{"formula": "PtH", "sg": "Fm-3m", "xc": "DFT-PBEsol", "cell volume per atom [Å³/atom]": 9}
{"formula": "WMo2S6", "case": "2D form, both in-plane lattice constants changed by +1.2%", "xc": "DFT-PBE", "mh* (harmonic average over directions) [mₑ]": 3.069, "strain energy Es [meV atom⁻¹]": 3.953, "avg. in-plane σ2D (tension > 0) [N/m]": 1.914}